Calculated properties

Formula, System, Functional, Remark, Result
"Si(100)-(2×1), with one H on each dimer atom", "etch step (*O)2(*SiH)SiH + HCl(g) → (*O)(*SiH)SiHCl + *OH (HCl breaking the Si-O back bond; O inserted in two of its back bonds), 1.18 nm² cell", r2SCAN+rVV10, this method missed its lab check on barriers, "barrier height ΔE‡ above the adsorbed pre-reaction complex 0.60 eV; barrier height relative to the separated reactants 0.32 eV; reverse activation energy 0.50 eV; effective activation energy Ea,eff (greatest rise from any state to any later state) 0.60 eV"
a-SiO2 with 4.1 surface OH sites per nm², "etch step (*O)3SiF + CF4(g) → (*O)2SiF2 + *OCF3 (CF4 breaking the Si-O back bond), Si site, starting coordination 1 F (1.56 Å) + 3 O (1.61, 1.62, 1.63 Å), rupture of the 1.63 Å bond, lateral cell area 1.45 nm²", HSE06-D3(BJ)//r2SCAN+rVV10 with a ωB97M-V cluster correction, "r2SCAN+rVV10 missed its lab check on barriers; one patch of a glass that a learned potential made; one site of one small amorphous model; the surface is metastable, as it has a lower form", "barrier height ΔE‡ above the adsorbed pre-reaction complex 3.19 eV; barrier height relative to the separated reactants 2.67 eV; reverse activation energy 4.30 eV; effective activation energy Ea,eff (greatest rise from any state to any later state) 3.19 eV"
"Si0.5Ge0.5(100)-(2×1), with one Cl on each dimer atom", "etch step (*Ge)(*Si)(*SiCl)GeCl + HCl(g) → (*Ge)(*Si)GeCl2 + *SiHCl (HCl breaking the Ge-Si dimer bond), at the Ge that starts bonded to Cl at 2.16, Si at 2.41, Si at 2.47 and Ge at 2.44 Å, whose 2.47 Å bond breaks, 1.22 nm² cell", rev-vdW-DF2//r2SCAN+rVV10, r2SCAN+rVV10 missed its lab check on barriers; a lower path may exist; one random arrangement of the alloy, "barrier height ΔE‡ above the adsorbed pre-reaction complex 1.66 eV; barrier height relative to the separated reactants 1.50 eV; reverse activation energy 1.39 eV; effective activation energy Ea,eff (greatest rise from any state to any later state) 1.66 eV"
amorphous Si3N4 with 4.3 NH2 and 4.3 NH per nm², "reaction N-H* + AlHMe2 → N-AlMe2* + H2 (AlHMe2 = hydridodimethylaluminium), 1.16 nm² cell", rev-vdW-DF2//r2SCAN+rVV10, r2SCAN+rVV10 missed its lab check on barriers; a higher saddle may lie on the way; its edge-sharing tetrahedra may be unusually reactive; one patch of a glass that a learned potential made; the slab has a lower form, barrier height measured from the adsorbed state 0.69 eV; TS energy relative to separated reactants -1.01 eV